First-principles data

crystal; symmetry; case; functional; result; measured
Y3NTe3; P21/c; holes; HSE06 + SOC; "highest power factor over relaxation time (300 K) 2.6 ×10¹⁰ W/(m K² s); highest power factor over relaxation time (600 K) 6.9 ×10¹⁰ W/(m K² s); highest power factor over relaxation time (900 K) 12 ×10¹⁰ W/(m K² s)"; -
Al2 Ba2 Ca1 P4; C2/m; 300 K; r²SCAN+rVV10; "frequency below which heat is carried in 100 nm grains (50%) 73 cm-1; frequency below which heat is carried in 100 nm grains (90%) 220 cm-1"; -
Cs4KLiFe2F12; R-3m; -; r²SCAN+U; "mean phonon frequency (Cs) 59 cm-1; mean phonon frequency (K) 165 cm-1; mean phonon frequency (Li) 349 cm-1; mean phonon frequency (Fe) 281 cm-1; mean phonon frequency (F) 247 cm-1"; -
LiNO₃·3H₂O; Cmcm; -; HSE; "electronic permittivity 2.14; refractive index 1.46; birefringence 0.154; reflectance below the gap 0.035; electronic polarisability 7.97 Å³ per formula unit"; refractive index 1.523 (single crystal, at 589 nm, greatest principal value)